Computed values

- Co-Cu compound CoCu₂ (I4/mmm, no. 139), (0 0 1) facet, d_slab = 11.0 Å: LDA magnetic moment 0.56 μB/atom
- La-Mn-Ga compound La₂MnGa₆, (111) surface slab, around 10 Å in thickness, indices relative to the ordered structure's axes, outermost Ga exchanged for Al: PBE magnetic moment 0.25 μB/atom
- Ru-Fe-Pb compound Ru₂FePb (Fm-3m, no. 225): r²SCAN magnetic moment 1.12 μB/atom
- MnSO₄ (manganese sulfate) (Cmcm, no. 63): r²SCAN magnetic moment 0.83 μB/atom
- Fe7Co5NiPt (Amm2): PBE magnetic moment 2.11 μB/atom
- TiNbO₄ (titanium niobium oxide) (I-4m2, no. 119): r²SCAN+rVV10 magnetic moment 0.11 μB/atom
- RbNiCl₃ (rubidium nickel chloride) (P6₃/mmc, no. 194): rSCAN magnetic moment 0.40 μB/atom
- Y3Fe2 (P63/m): PBE+rVV10L magnetic moment 0.10 μB/atom
- MnO₂ (manganese dioxide), (100) surface slab, thickness t ≈ 9 Å: r²SCAN (remark: not the ground state) magnetic moment 1.00 μB/atom
- (1 1 0)-oriented CuAu-type NiPt surface, d_slab = 5.8 Å: LDA (VWN) magnetic moment 0.53 μB/atom
- Ag₂Cr₃SeS₅Te (P3, no. 143): r²SCAN magnetic moment 0.17 μB/atom
- CoAl (cobalt aluminide) (R-3m, no. 166), (10-10) facet, d_slab = 3.9 Å: PBEsol magnetic moment 0.43 μB/atom
- Mn-Fe-Co compound MnFe₂Co (P4mm, no. 99), (1 1 0) facet, d_slab = 3.9 Å: PBEsol magnetic moment 2.66 μB/atom
- Mg3CoSi2O8 (Pmc21): WC magnetic moment 0.21 μB/atom
- VO2, (100) film, about 9 Å thick, with Se for the outermost O: AM05 magnetic moment 0.35 μB/atom
- Fe-Co compound FeCo₃ (P-6m2, no. 187): PBEsol magnetic moment 1.70 μB/atom
- Co6Ni2Si3Ge (Pm): LDA magnetic moment 0.22 μB/atom
- BaFe2P2O8 (P-1): vdW-DF-C09 magnetic moment 0.62 μB/atom
- (0001)-oriented C40 vanadium disilicide surface, d_slab = 12.6 Å: PBEsol magnetic moment 0.14 μB/atom
- Co-Pt-Cu-Al compound Co₃Pt₂Cu₃Al₈ (Pmm2, no. 25): LDA magnetic moment 0.03 μB/atom
- Co-Cu compound CoCu (Pmmn, no. 59), (0 0 1) facet, d_slab = 20.1 Å: PBEsol magnetic moment 0.80 μB/atom
- FeRh, (110) film, about 10 Å thick, with Al for the outermost Fe: PBEsol magnetic moment 1.28 μB/atom
- RuCoSi₂ (ruthenium cobalt silicide) (P2₁, no. 4), (1 0 0) facet, d_slab = 13.8 Å: r²SCAN magnetic moment 0.15 μB/atom
- MnSb (manganese antimonide) (P6₃/mmc, no. 194), (11-20) facet, d_slab = 8.0 Å: r²SCAN magnetic moment 1.78 μB/atom
- BaCo₂As₂ (barium cobalt arsenide) (I4/mmm, no. 139), (1 0 1) facet, d_slab = 3.7 Å: PBEsol magnetic moment 0.35 μB/atom
- KRb₃Ni₂O₄ (potassium rubidium nickel oxide) (Amm2, no. 38): HSE06 magnetic moment 0.40 μB/atom
- Co3Se4 (C2/m): PBE magnetic moment 0.03 μB/atom
- CoPdGe (cobalt palladium germanide) (P4/nmm, no. 129), (1 0 0) facet, d_slab = 3.6 Å: PBEsol magnetic moment 0.46 μB/atom
- CrMn₂Se₃ (chromium manganese selenide) (Immm, no. 71): PBEsol magnetic moment 2.12 μB/atom
- CoFe, (110) film, about 10 Å thick: r²SCAN magnetic moment 2.35 μB/atom
- Fe-Ni compound Fe₄Ni, (001) surface slab, thickness of about 7 Å, with substitution of the outermost Fe by Ru: PBEsol magnetic moment 1.41 μB/atom
- Co-Ni-Cu compound CoNiCu (Imm2, no. 44), (1 0 0) facet, d_slab = 4.9 Å: PBEsol magnetic moment 0.80 μB/atom